DFT results

Calculations on the splitting of Ti(OH)$_{3}$-OTi(OH)$_{3}$ (model cluster for TiO$_{2}$) at its Ti–O bond by the HF$_{2}$⁻ anion together with the NH$_{4}$⁺ cation in aqueous medium (3 additional explicit water molecules, 1 M preassociated etchant, incoming ligand binds to the metal first) with LC-ωPBE-D3(BJ)/SMD//B3LYP-D4 (remark: this method missed its lab check; the metal has fewer neighbors than in many solids, so may react far more easily than its film; the metal may hold too few waters; ωB97M-V's barriers on metals are below measured ones; forms with a further bridge, which can be much lower, were left out) yield a Gibbs energy barrier at 25 °C (largest rise from the reactants or any minimum reached first) of 54.4 kJ/mol and a log10 of the Eyring rate per bond in s⁻¹ (25 °C, 1 mol/L of preassociated etchant) of 3.3.
Calculations on the gas-phase DEA reaction WO$_{3}$ + e⁻ → WO$_{2}$⁻ + O with B2GP-PLYP-D3(BJ)//ωB97X-D3(BJ) (remark: not checked against measurements; spin-contaminated) yield a thermochemical threshold energy at 0 K of 4.38 eV.